First-principles data

At the r2SCAN + T-matrix and Boltzmann transport level, Zn on Ga's site in beta-Ga2O3 (C2/m) (tetrahedral Ga site, charge -1, no free-carrier scattering, 1e20 defects/cm³) (remark: this method missed its lab check on dopants that give free carriers; the defect's scattering is probably a little low; the longest shear waves are probably too slow) shows an average defect scattering rate of 1 THz phonons from the force-constant difference alone of 0.086 ns⁻¹.

According to r2SCAN + T-matrix and Boltzmann transport, Er on Si's site in 4H-SiC (P63mc) (4H polytype, quasi-cubic (k) Si site, charge -1, no free-carrier scattering, 1e20 defects/cm³) (remark: this method missed its lab check on dopants that give free carriers; the defect's scattering is probably a little low) has an average defect scattering rate of 2 THz phonons from the force-constant difference alone of 0.41 ns⁻¹, an average defect scattering rate of 3 THz phonons from the force-constant difference alone of 2.6 ns⁻¹, an average defect scattering rate of 4 THz phonons from the force-constant difference alone of 13 ns⁻¹, an average defect scattering rate of 6 THz phonons from the force-constant difference alone of 290 ns⁻¹, an average defect scattering rate of 8 THz phonons from the force-constant difference alone of 120 ns⁻¹ and an average defect scattering rate of 12 THz phonons from the force-constant difference alone of 50 ns⁻¹.